| Compound | Symmetry | measured | Method | Electronic permittivity by r2SCAN |
|---|---|---|---|---|
| KCdP | P-6m2 | - | r2SCAN | 8.13 |
| ordered Hf0.5Zr0.5O2 | P-4m2 | - | r2SCAN | 4.90 |
| Nowotny–Juza LiZnN | - | - | r2SCAN | 6.44 |
| Hf4Ta2O13 | P-1 | - | r2SCAN | 5.13 |
| BaAuTeF | Cmme | - | r2SCAN | 5.83 |
| BeIn2S4 | Fd-3m | - | r2SCAN | 6.42 |
| monoclinic LaBiOS2 | - | - | r2SCAN | 10.23 |
| NaAgSnSe2 | Pmn21 | - | r2SCAN | 16.65 |
| Li13Sb3Te2 | C2/m | - | r2SCAN | 6.91 |
| (NH4)2S4 | C2 | - | r2SCAN | 3.42 |
| Ba3Hf2GeO9 | P-3m1 | - | r2SCAN | 4.38 |
| β-CaB4O7 | - | - | r2SCAN | 3.02 |
| BaTeO3 | P21/m | - | r2SCAN | 3.72 |
| CaAg2GeS4 | Pmn21 | - | r2SCAN | 5.48 |
| LiBe(SO4)F | C2221 | - | r2SCAN | 2.13 |
| tetragonal WO3 | P4/nmm | WO3 (P21/c): electronic permittivity = 5 (300 K) | r2SCAN | 5.86 |
| LuHf2TaO8 | C2 | - | r2SCAN | 4.63 |
| MgGaSe2Br | P-3m1 | - | r2SCAN | 5.08 |
| PbLaSbO6 | P6322 | - | r2SCAN | 4.06 |
| CaTiN2 | P4/nmm | - | r2SCAN | 7.35 |
| Y(OH)2F | P-1 | - | r2SCAN | 2.84 |
| corundum-type Mg4Nb2O9 | - | - | r2SCAN | 3.80 |
| ZnZrTa2O8 | P2 | - | r2SCAN | 4.77 |
| cubic perovskite CsPbBr3 | - | - | r2SCAN | 4.29 |